PBE predicts that In3AlO6 in R3 (-1.2% biaxial strain in the (10-10) plane) (remark: doubtful) has a hole mass (harmonic mean over directions) of 2.455 m_e.

RPBE predicts that Ca$_2$PbP$_2$ (calcium lead phosphide) in No. 115 (remark: doubtful: the gap is so narrow that the bands may be inverted) has a hole mass (harmonic mean over directions) of 0.390 m_e.

PBEsol predicts that In$_3$Ga$_2$AlN$_6$ (indium gallium aluminum nitride) in No. 8 has a hole mass (harmonic mean over directions) of 0.274 m_e.

PBEsol predicts that Mg$_2$SSe in No. 123 (uniaxially strained by +0.75% along [110]) has a hole mass (harmonic mean over directions) of 0.405 m_e, an energy relative to the unstrained cell of 0.381 meV/atom and a uniaxial stress, positive in tension of 0.881 GPa.

PBE predicts that InGaAlP$_3$ (indium gallium aluminum phosphide) in No. 8 has a hole mass (harmonic mean over directions) of 0.239 m_e.

PBEsol gives a 2D sheet of GeBi$_2$Te$_4$ (remark: doubtful: the gap is so narrow that the bands may be inverted) a hole mass (harmonic mean over directions) of 0.452 m_e.

LDA predicts that CdZn$_6$O$_7$ (cadmium zinc oxide) in No. 44 (+1.6% (010) biaxial strain) (remark: doubtful: the gap is so narrow that the bands may be inverted) has a hole mass (harmonic mean over directions) of 0.190 m_e.

PBEsol predicts that GaInO3 in R32 (+1.5% uniaxial strain along [0001], other dimensions held) (remark: doubtful) has a hole mass (harmonic mean over directions) of 2.429 m_e.

r2SCAN predicts that a 2D sheet of SnPtS$_2$Se$_2$ (+2% in-plane uniaxial strain perpendicular to the shortest lattice vector, other dimensions fixed) has a hole mass (harmonic mean over directions) of 0.425 m_e, an energy relative to the unstrained cell of 3.840 meV/atom and a uniaxial stress, positive in tension of 1.607 N/m.

PBE gives Zr$_3$Si$_3$N$_8$ in No. 6 (remark: doubtful) a hole mass (harmonic mean over directions) of 1.639 m_e.

PBEsol gives Sr2TiSnO6 in I4/m (-1.5% biaxial strain in the (100) plane) (remark: doubtful) a hole mass (harmonic mean over directions) of 1.651 m_e.

PBEsol gives Ga$_2$AlPAs$_2$ in No. 8 (+1% (001) biaxial strain) a hole mass (harmonic mean over directions) of 0.166 m_e, an energy relative to the unstrained cell of 1.756 meV/atom and a mean in-plane stress, positive in tension of 1.354 GPa.

r²SCAN+D3(BJ) predicts that GeSSe in No. 156 (remark: doubtful) has a hole mass (harmonic mean over directions) of 0.520 m_e.

PW91 gives NaLiTaNbO$_6$ in No. 146 a hole mass (harmonic mean over directions) of 2.442 m_e.

TASK predicts that ZnGeO2 in Cmc21 has a hole mass (harmonic mean over directions) of 0.747 m_e.

LDA gives K2NiF4-type Ca2SiO4 in I4/mmm (+2% biaxial strain in the (110) plane, other dimensions held) (remark: doubtful) a hole mass (harmonic mean over directions) of 1.085 m_e.

PBEsol gives CaNb$_2$O$_6$ (calcium niobium oxide) in No. 136 (-2.4% (001) biaxial strain) a hole mass (harmonic mean over directions) of 2.192 m_e, an energy relative to the unstrained cell of 15.06 meV/atom and a mean in-plane stress, positive in tension of -7.864 GPa.

PBEsol gives Sr$_3$SeTe$_2$ in No. 187 a hole mass (harmonic mean over directions) of 0.533 m_e, a shear modulus (Hill average) of 21.46 GPa, a Young's modulus (Hill average) of 54.08 GPa, an elastic constant C11 of 60.64 GPa and an elastic constant C12 of 25.16 GPa.

LDA gives Mo$_2$Se$_3$Te in No. 156 (+0.5% (0001) biaxial strain) a hole mass (harmonic mean over directions) of 0.967 m_e.

PBE+D3(BJ) gives In$_2$GaAlS$_6$ (indium gallium aluminum sulfide) in No. 8 (remark: doubtful) a hole mass (harmonic mean over directions) of 0.705 m_e.

LDA gives a 2D sheet of InSe (indium selenide) (under an in-plane biaxial strain of +1.5%) a hole mass (harmonic mean over directions) of 2.716 m_e.

LDA predicts that Cs$_2$PtBr$_6$ (cesium platinum bromide) in No. 225 (remark: doubtful) has a hole mass (harmonic mean over directions) of 1.555 m_e.

LDA gives Zr$_3$Si$_5$C$_8$ in No. 156 (+2% uniaxial deformation along [0001], cell otherwise fixed) a hole mass (harmonic mean over directions) of 0.350 m_e.

mBJ gives BaPbZr$_2$O$_6$ (barium lead zirconium oxide) in No. 8 (-2.25% (100) biaxial strain) a hole mass (harmonic mean over directions) of 1.778 m_e.

LDA predicts that MgZnSe$_2$ (magnesium zinc selenide) in No. 8 (uniaxially strained by -1.2% along [001]) has a hole mass (harmonic mean over directions) of 0.375 m_e.

PBE predicts that Zn$_3$Ga$_2$O$_6$ (zinc gallium oxide) in No. 160 has a hole mass (harmonic mean over directions) of 0.910 m_e.

PBE gives GeSiO$_3$ in No. 38 (remark: doubtful) a hole mass (harmonic mean over directions) of 1.364 m_e.

PBE+D3 gives Au$_2$PbS$_3$ (gold lead sulfide) in No. 9 (+1% uniaxial deformation along [010], cell otherwise fixed) a hole mass (harmonic mean over directions) of 0.376 m_e.

RPBE gives GeSi$_2$N$_4$ in No. 6 a hole mass (harmonic mean over directions) of 1.179 m_e.

PBE predicts that CrO$_3$ (chromium oxide) in No. 40 (-3.6% biaxial strain parallel to (001), zero out-of-plane strain) (remark: doubtful) has a hole mass (harmonic mean over directions) of 2.342 m_e.

WC predicts that SiO2 in Ima2 (-0.8% biaxial strain in the (001) plane) (remark: doubtful) has a hole mass (harmonic mean over directions) of 3.626 m_e.

LDA predicts that ScGaN$_2$ (scandium gallium nitride) in No. 115 (uniaxially strained by +1.5% along [100]) has a hole mass (harmonic mean over directions) of 1.242 m_e, an energy relative to the unstrained cell of 1.621 meV/atom and a uniaxial stress, positive in tension of 2.720 GPa.